Computed values

* SnSi3CGe3 (Cm), +0.75% biaxial strain in the (010) plane: PET-OMAD-S (machine-learned potential) strain energy 1.133 meV per atom, mean in-plane normal stress in the tension-positive convention 1.189 GPa
* Ge2 Si3 (R-3m), +4.5% biaxial strain in the (11-20) plane: PET-OMAD-S (machine-learned potential) strain energy 41.54 meV per atom, mean in-plane normal stress in the tension-positive convention 6.602 GPa
* wurtzite GaN (P63mc), +3% biaxial strain in the (11-20) plane, other dimensions held: PBE+D3(BJ) strain energy 25.41 meV per atom, mean in-plane normal stress in the tension-positive convention 11.55 GPa
* C1 Ge1 Si8 (Imm2), +1.12% shear strain between [010] and [100]: DFT-PBE strain energy 0.340 meV per atom, shearing stress 0.535 GPa
* Al1 Ga2 P2 Sb1 (Imm2), -2.25% biaxial strain in the (001) plane, other dimensions held: CHGNet 0.3.0 (machine-learned potential) strain energy 11.66 meV per atom, mean in-plane normal stress in the tension-positive convention -3.703 GPa
* Ga3AlO6 (R3), +1.5% uniaxial strain along [0001], other dimensions held: PET-OMat-S (machine-learned potential) strain energy 2.349 meV per atom, uniaxial stress (tension positive) 4.993 GPa
* Li1 Sb1 Zn1 (P4/nmm), +1.5% biaxial strain in the (100) plane: DFT-PBE strain energy 1.418 meV per atom
* Ge1 Li8 O6 (R-3), -0.8% biaxial strain in the (0001) plane: PET-OMat-S+D3(BJ) (machine-learned potential) strain energy 0.786 meV per atom, mean in-plane normal stress in the tension-positive convention -2.054 GPa
* C1 N8 Si5 (I-4), -1.5% uniaxial strain along [001]: PET-OMat-S (machine-learned potential) strain energy 2.101 meV per atom, uniaxial stress (tension positive) -4.895 GPa
* Ge1 O4 Sn1 (Cmmm), +1.6% uniaxial strain along [100], other dimensions held: PET-MAD-S 1.6+D3(BJ) (machine-learned potential) strain energy 3.852 meV per atom, uniaxial stress (tension positive) 7.084 GPa
* Al1 Ga1 In1 N3 (Cm), +2% uniaxial strain along [100]: DFT-PBE strain energy 3.345 meV per atom, uniaxial stress (tension positive) 4.310 GPa
* CuPt-ordered InGaSb2, -2.4% biaxial strain in the (0001) plane, other dimensions held: DFT-PBE strain energy 13.96 meV per atom, mean in-plane normal stress in the tension-positive convention -2.715 GPa
* TiO2-II (Pbcn), -1% biaxial strain in the (010) plane: DFT-PBEsol strain energy 2.489 meV per atom, mean in-plane normal stress in the tension-positive convention -3.617 GPa
* Al1 Ga1 In1 Sb3 (P3m1), +3.6% uniaxial strain along [11-20]: DFT-PBEsol strain energy 7.258 meV per atom, uniaxial stress (tension positive) 2.182 GPa
* Al2 As1 Ga1 Sb2 (P3m1), -1.5% biaxial strain in the (0001) plane: DFT-r2SCAN strain energy 5.673 meV per atom, mean in-plane normal stress in the tension-positive convention -2.174 GPa
* Nb1 O8 Ta1 V2 (Immm), +1.6% uniaxial strain along [001]: SevenNet-0 (machine-learned potential) strain energy 1.071 meV per atom, uniaxial stress (tension positive) 2.029 GPa
* CdTe (P6422), +2% uniaxial strain along [0001], other dimensions held: DFT-PBEsol strain energy 2.556 meV per atom, uniaxial stress (tension positive) 1.342 GPa
* Al1 F6 Ga1 (R-3), +0.75% biaxial strain in the (0001) plane: PBE+D3 strain energy 0.205 meV per atom, mean in-plane normal stress in the tension-positive convention 0.393 GPa
* K2 Nb1 O6 Ta1 (P4mm), +2% biaxial strain in the (001) plane: DFT-PBE strain energy 11.28 meV per atom, mean in-plane normal stress in the tension-positive convention 6.941 GPa
* Cd4 S1 Se1 Te2 (P3m1), +2% uniaxial strain along [0001], other dimensions held: MACE-MPA-0 (machine-learned potential) strain energy 2.577 meV per atom, uniaxial stress (tension positive) 1.258 GPa
* Na1 Sb1 Se1 Te1, 2D sheet, -1.2% uniaxial strain along a shortest lattice vector: SevenNet-l3i5 (machine-learned potential) strain energy 0.468 meV per atom, uniaxial stress (tension positive) -0.532 N/m
* Al1 B1 N2 (P3m1), -3.6% biaxial strain in the (0001) plane, other dimensions held: DFT-PBE strain energy 42.41 meV per atom, mean in-plane normal stress in the tension-positive convention -24.28 GPa
* Ge5 Si1 Sn2 (P3m1), -2.4% biaxial strain in the (0001) plane: GFN1-xTB (tight binding) strain energy 11.02 meV per atom, mean in-plane normal stress in the tension-positive convention -2.840 GPa
* S5 Se1 Zn6 (P3m1), -3% biaxial strain in the (0001) plane: Stillinger-Weber (force field) strain energy 16.26 meV per atom, mean in-plane normal stress in the tension-positive convention -5.025 GPa